Calculated properties

Ga2In2S5Se (No. 5), neutral S vacancy (site 2 of 3), 30-atom simulation cell
functional: HSE
calculated width of the largest electronic gap close to EF: 0.633 eV
calculated HOMO-LUMO energy gap ΔEHL: 0.021 eV

PdNb2Zr2 (No. 139)
functional: MACE-MPA-0 (machine-learned potential)
lowest q = 0 optical phonon frequency ν_opt (minus sign if imaginary): 87.87 cm⁻¹